compound & system & functional & remark & defect segregation energy, E$_{seg}$, from the CoSi$_{2}$ bulk to the boundary (negative for attraction) [eV] \\
\hline
diffusion of the Si vacancy along the Σ3 (112)[1-10] symmetric tilt grain boundary in fluorite CoSi2 & - & RPBE & not checked against measurements & -0.76 \\
diffusion of the Co self-interstitial along the coincidence interface of Si-terminated CoSi2(111) with Ta-terminated WC-type TaN(0001) & surface cell ratio 7:12, misorientation 10.9°, ε1 = -2.2% and ε2 = -2.2% in TaN & GGA-PBEsol & the same calculation in r2SCAN missed its lab check; an idealized interface; may depend on the cell's width & -0.04 \\
diffusion of the Si vacancy along the coincidence interface of Si-terminated CoSi2(111) with two sheets of graphene & coincidence lattice of 3:7 surface meshes, azimuthal rotation 10.9°, graphene strained by 0.1% and 0.1% & r²SCAN+rVV10 & the same calculation in r2SCAN missed its lab check; an idealized interface & -0.95 \\
diffusion of the Co vacancy along the coincidence interface of Si-terminated CoSi2(111) with β-Si3N4(0001) & matched at 4:1 surface cells, rotated by 0°, Si3N4 strained by -1.2% and -1.2% & RPBE & the same calculation in r2SCAN missed its lab check; an idealized interface & -0.76 \\
diffusion of the Si vacancy along the coincidence interface of Si-terminated CoSi2(111) with Ru(0001) & matched at 7:13 surface cells, rotated by 5.2°, Ru strained by 2% and 2% & RPBE & the same calculation in r2SCAN missed its lab check; an idealized interface & -0.45 \\
diffusion of the Co vacancy along the coincidence interface of Si-terminated CoSi2(111) with Ti(0001) & heterointerface cell of 7:12 surface cells at 10.9°, Ti lattice strained to fit by -2.2% and -2.2% & r²SCAN & this method missed its lab check; an idealized interface; may depend on the cell's width; metastable, as the host can rebuild around the defect; the host has moments that may be an artifact; not relaxed in its magnetic state; the interface was relaxed in a higher electronic state & -0.33 \\